We ran G0W0@ωB97X-D3(BJ)//ωB97X-D3(BJ) on gaseous InCl(OH2) (name: aquachloroindium) (remark: not checked against measurements) and found that its negative of the energy of occupied level 2 relative to vacuum, counted from the highest, degenerate levels grouped is 10.7 eV, its negative of the energy of occupied level 3 relative to vacuum, counted from the highest, degenerate levels grouped is 12.3 eV, its negative of the energy of occupied level 4 relative to vacuum, counted from the highest, degenerate levels grouped is 13.6 eV, its negative of the energy of occupied level 5 relative to vacuum, counted from the highest, degenerate levels grouped is 15.4 eV, its negative of the energy of occupied level 6 relative to vacuum, counted from the highest, degenerate levels grouped is 19.4 eV and its negative of the energy of occupied level 7 relative to vacuum, counted from the highest, degenerate levels grouped is 23.3 eV.
When the reaction Ti-O + CH3OH → Ti-OCH3 + H-O of one molecule with one Ti-O bond in amorphous TiO2 (at one 1.96 Å bond picked as typical, with the attacked Ti bonded to 6 O, and the leaving O to 3 Ti at angles of 99° and 102° to the bond) is calculated with r2SCAN on r2SCAN+rVV10 geometries (remark: not checked against measurements; a learned potential made the glass; other bonds change too; the search is unsure in glasses with a metal), the energy of the unreacted molecule adjacent to the bond vs. the isolated molecule and guest-free glass is 0.58 eV.
When the band of the Si-O stretch of OH bonded to Si (mixed with the motion of the slab's own bonds; the lower in wavenumber of 2 such; 4 modes per cell) at the reacting site before the step O-H* + SiMe2(NMe2)2 → O-SiMe(NMe2)2* + CH4 on amorphous SiO$_{2}$ with a surface OH density of 4.1 nm⁻² (computational cell 1.5 nm² in area) is calculated with DFT-PBEsol (remark: such values missed their lab check in r2SCAN+rVV10; one small patch, and a learned potential made the glass), the intensity-weighted band centre (harmonic) is 944 1/cm.
We ran TASK on r2SCAN+rVV10 geometries on a shorted parallel-plate capacitor made of (0001)-oriented WZ Al$_{0.67}$Sc$_{0.33}$N and (111)-oriented, titanium-terminated TiN electrodes (8 cation planes thick, ordered alloy with zigzag chains of the rarer cation, rock-salt TiN strained to fit the film, abrupt single-domain model, with Hf in place of all the outermost cations at its top interface, polarized toward the top interface) (remark: not checked against measurements; the electrode is strained by up to 5.6%) and found that its out-of-plane electric field in the film (negative when opposite to the polarization) is 2.6 MV/cm.
When an O atom (bonded to 3 Ga; 3.33 Å from the defect) at interstitial H (charge -1; as H on metal; nearest metals Ga at 1.6 Å, Ga at 1.8 Å, Zn at 2.8 Å, Ga at 3.1 Å and In at 3.2 Å) in amorphous indium gallium zinc oxide with an atomic ratio of In:Ga:Zn = 1:4:1 is calculated with HSE06 on r2SCAN geometries (remark: such values missed their lab check; a learned potential made the glass; usually not the lowest form at this charge), the ¹⁷O quadrupole coupling C_Q (eQV_zz/h) is 5.28 MHz.
When C on N's site next to C on N's site in wurtzite AlN (space group P63mc) (charge -1, spin 1/2, about Cs symmetry, nucleus: Al with 2 N at 1.89 Å and 2 C at 1.94 to 1.97 Å, 1.97 Å from the atom with the most spin) is calculated with DD-PBE0 on HSE06 geometries, the ²⁷Al nuclear quadrupole coupling constant (NQCC) is -4.29 MHz and the ∫(ρ↑ − ρ↓) dV over the atom's Voronoi cell is 0.037 electrons.
When a defect pair of substitutional Sn on the Ga site and substitutional Li on the Ga site in gallium nitride (charge -1, Cs symmetry, local vibrational mode: the 2nd highest of 9, mostly of atoms other than the defect's Li) is calculated with DFT-r2SCAN (remark: may lie within the host's longitudinal optical band), the harmonic wavenumber shift Δν for ¹⁵N-for-¹⁴N substitution at one nitrogen atom 2.04 Å from the defect's lithium is -7.5 1/cm.
We ran DFT-HSE06 on substitutional C on the Si site with added F near the SiO$_{2}$/4H-SiC{0001} interface (4H-SiC(0001) Si-face/SiO$_{2}$, interface no. 1, 0.8 Å on the semiconductor side) (remark: one site in one model; includes a wider rearrangement of the stack; not checked against measurements) and found that its ΔE$_{b}$ (positive if bound) with respect to F_i 7.3 Å deep in the 4H-SiC, E$_{F}$ = E$_{VBM}$(4H-SiC) is 5.18 eV.
We ran PBE0-D3(BJ)//ωB97X-D3(BJ) on the gas-phase insertion MoOCl4 + SiHCl → MoO(SiHCl2)Cl3 (remark: the same calculation in ωB97M-V missed its lab check on transition metals' reaction enthalpies) and found that its enthalpy of reaction at 298 K is -267.3 kJ mol⁻¹.
When an ordered monolayer of the sulfonic acid C8H18O3S (R-SO3H → RSO3* + H*, R = octyl, H* on a surface anion) on uncovered (110) surface of SnO$_{2}$ with the rutile structure (packing density 4.66 molecules/nm², 2 per supercell) is calculated with BEEF-vdW on rev-vdW-DF2 geometries (remark: not checked against measurements; sensitive to the slab's thickness; not every molecule is bonded to the surface), the per-molecule reaction energy ΔE$_{r}$ (from the uncoated surface and gaseous reactant, ΔE$_{r}$ < 0 favorable) is -2.12 eV.
We ran DFT-PBEsol on the band of the rock of CH3 bonded to C (mixed with the rock of CH2 bonded to two C; rock of CH2 bonded to C and Si; one mode per cell) at the reacting site after the step Si-H* + Si(nPr)(OMe)3 → Si-Si(nPr)(OMe)2* + MeOH on Si(100)-(2×1), with one H on each dimer atom (1.2 nm² cell) (remark: not checked against measurements; the product may have lower forms) and found that its IR intensity per cell with the field normal to the surface is 8.2 km/mol.
We ran ωB97M-V/C-PCM//B3LYP-D4 on aqueous-phase Ge-O bond scission by HF in the SiGe oxide model cluster Ge(OH)$_{3}$-OSiH$_{3}$ (1 explicit waters beyond the reactants, c(etchant) = 1 mol/L, associative) (remark: this method missed its lab check) and found that its largest free energy barrier at 25 °C measured from the reactants or any preceding minimum is 44.8 kJ mol⁻¹ and its log10 of the pseudo-first-order Eyring rate constant per bond in s⁻¹ at 25 °C and 1 mol/L etchant is 4.9.